First-principles data

| crystal | symmetry | case | functional | remark | result |
|---|---|---|---|---|---|
| rutile GeO2 | P42/mnm | La on Ge's site | r2SCAN meta-GGA | - | Bader charge on La for defect charge state q = 0 2.17 e; Bader charge on La for defect charge state q = -1 2.13 e |
| In-Ga-O in the amorphous phase (In:Ga at. ratio 1:1) | - | Ga atom (bonded to 4 O; 3.86 Å from the defect) at an O vacancy holding one H (charge -1; as H on metal; the missing O was bonded to 3 In and 1 Ga; nearest metals Ga at 1.5 Å, In at 2.4 Å, In at 2.4 Å, In at 2.5 Å and Ga at 3.6 Å) | LAK on r2SCAN geometries | such values missed their lab check; a learned potential made the glass; it may ionize in a larger cell; metals trap two of the electrons, and in HSE06 such forms are almost never as stable as charge +1 | ⁷¹Ga C_Q 15.3 MHz |
| bare Mo(110) | - | Si atom (in CH3Si; bonded to C, and to 4 Mo of the surface) of reacted SiMeCl3 (split into CH3Si (on Mo) and 3 × Cl (on Mo)), coverage 0.89 per nm² | RPBE ΔSCF on r2SCAN+rVV10 geometries | its lab check passed, but had no case like this; other products may be lower | Si 2p3/2 BE (vs. EF, one-point calibration to experiment) 98.83 eV |
| gaseous Ru(CO)3(PH3) | - | name: tricarbonyl(phosphine)ruthenium | binary-encounter-Bethe (BEB) theory on G0W0 levels//ωB97X-D3(BJ) | not checked against measurements | electron-impact TICS at 8 eV 0.0889 Å²; electron-impact TICS at 10 eV 0.997 Å²; electron-impact TICS at 12 eV 2.10 Å²; electron-impact TICS at 15 eV 3.84 Å²; electron-impact TICS at 20 eV 8.05 Å²; electron-impact TICS at 30 eV 14.3 Å² |